Q: What does r2SCAN+U give for Na3CeY2O6 (C2/m)?
A: The volume is 14.4 Å^3/atom.